compound & space group & theory & remark & result \\
\hline
KCaCuH$_4$ & P2$_1$/m, monoclinic & r2SCAN+SOC & - & valence-band spin splitting 0.00 meV; linear-in-k valence-band spin-splitting parameter 0.00 eV Å; spin-orbit-induced spin splitting in the conduction band 0.00 meV; spin-splitting coefficient α for conduction electrons 0.00 eV Å \\
(H$_3$O)Br·H$_2$O & P2$_1$/c, monoclinic & r2SCAN+rVV10 & - & average O Bader charge -1.24 e; average H Bader charge 0.64 e; average Br Bader charge -0.70 e \\
CaAg3Zn & I4mm & r2SCAN & - & elastic tensor component C$_{11}$ 65.4 GPa; elastic tensor component C$_{12}$ 60.9 GPa; elastic tensor component C$_{13}$ 62.3 GPa; elastic tensor component C$_{33}$ 100 GPa; elastic tensor component C$_{44}$ 22.0 GPa; elastic tensor component C$_{66}$ 25.5 GPa \\
YNiAl$_5$ & P4/mmm, tetragonal & r2SCAN & - & Y 4d orbital occupancy per atom 2.7; mean energy of the filled yttrium 4d states measured from the Fermi level -2.75 eV; Ni 3d orbital occupancy per atom 8.9; mean energy of the filled nickel 3d states measured from the Fermi level -2.90 eV; Al 3p orbital occupancy per atom 2.1; mean energy of the filled aluminum 3p states measured from the Fermi level -3.63 eV \\
Ni(PF6)2 & P-1 & r2SCAN+U+rVV10 & - & average Ni Bader charge 1.57 e; average P Bader charge 3.99 e; average F Bader charge -0.80 e \\
TaRuTe$_4$ & Pmn2$_1$, orthorhombic & r2SCAN+rVV10 & - & average Bader volume per Ru atom 16.8 Å3; average Bader volume per Ta atom 14.8 Å3; average Bader volume per Te atom 31.0 Å3 \\
Ca$_2$RuAgN & P4/mmm, tetragonal & r2SCAN & - & color coordinate L* 80; CIELAB red-green coordinate a* 1; b* 1; chroma in the CIE L*a*b* colour space 2 \\
CaIrAsO$_6$ & P$\bar{3}$1c, trigonal & r2SCAN & - & mean atomic spin moment of iridium including its induced spin density 2 Bohr magnetons \\
TmRu2 & P63/mmc & r2SCAN & 4f levels left out & computed energy gap 0.00 eV \\
RhPtSi & F$\bar{4}$3m, cubic & r2SCAN & - & formation energy -0.87 eV atom⁻¹ \\
C$_{16}$H$_{16}$N$_4$O$_4$ & P$\bar{1}$, triclinic & HSE06 & - & computed energy gap 3.61 eV \\
SrIr2Ga5 & Immm & r2SCAN & - & minimum Ir–Ga interatomic distance 2.38 Å; minimum Sr–Ga interatomic distance 3.37 Å \\